First-principles data

Within rev-vdW-DF2, the reaction Rh(cod)(Cp)* + O* → Rh(Cp)* + cyclo[CH(O)CH2CH2CHCHCH2CH2CH]* on Rh(111) precovered with 5.1 O per nm² (1.57 nm² cell, cod: 1,5-cyclooctadiene) (remark: this method missed its lab check on clean surfaces' barriers; the barrier may be too high, as the path starts above the reactants' lowest state; the clean surface's value is doubtful; only an estimate, as no saddle converged; the clean surface's cell may differ in width) is found to have a transition-state energy relative to that on the clean surface, both referenced to the gas phase of 2.54 eV.
the surface reaction N2H4(ads) + F(ads) → NH2NH(ads) + HF(ads) on Mo(321) bearing 10.8 preadsorbed F per nm² (1.11 nm² cell) was studied in RPBE//rev-vdW-DF2 (remark: it binds differently on the clean surface), where its transition-state energy relative to that on the clean surface, both referenced to the gas phase equals 1.94 eV.
the surface reaction Ru(chd)(CO)3* -> Ru(cyclo[CH2CHCHCHCHCH])(CO)3* + H* on the (10-15) surface of Ru precovered with 5.9 NH per nm² (1.69 nm² cell, chd: 1,3-cyclohexadiene) was studied in optB88-vdW//rev-vdW-DF2 (remark: the same calculation in rev-vdW-DF2 missed its lab check on clean surfaces' barriers; the layer rearranges into a higher form than its reference, and a lower one may exist; the search may have missed a lower arrangement of the layer; the clean surface was searched harder than the layer; DFT didn't follow the whole path; it binds differently on the clean surface), where its transition-state energy relative to that on the clean surface, both referenced to the gas phase equals 1.54 eV.
Within RPBE//rev-vdW-DF2, Ir(CH2CHCH2)3* dissociation to Ir(CH2CHCH2)2(CH2CCH2)* + H* on O/Ir(211) with 7.7 O atoms/nm² (1.82 nm² cell) (remark: it binds differently on the clean surface) is found to have a transition-state energy relative to that on the clean surface, both referenced to the gas phase of 4.81 eV.